| compound | symmetry | case | functional | RPA-corrected zinc vacancy formation energy [eV] |
|---|---|---|---|---|
| Zn2SiO4 | I-42d | neutral Zn vacancy | r2SCAN with the RPA's correction | 8.05 |
| ZnTiZrN | Cmcm | neutral Zn monovacancy | r2SCAN with the RPA's correction | 2.16 |